Calculated properties

compound  space group  case  method  calculated bandgap energy [eV]
trigonal Ni3Zn2Zr  #164  (10-10) slab, 3.6 Å film  HSE06 hybrid DFT  0.00
rhombohedral Al2MgO4  #160  -  DFT (PBEsol)  4.50
Mn4FeNi5  C2/m  -  DFT-LDA  0.00
Mg2Zn3S2Te3  R3m  -  HSE06 hybrid DFT  1.63
tetragonal BaP4Pd2  #139  (100) slab, 3.4 Å film  DFT (PBEsol)  0.00
Sr3Ca3Sn10  C2  -  HSE06 hybrid DFT  0.00
orthorhombic ordered V3Te0.5Se1.5  #38  -  vdW-DF3-opt2  0.00
NaLuO2  R-3m  (10-10) surface, 3.8 Å film  HSE06 hybrid DFT  1.65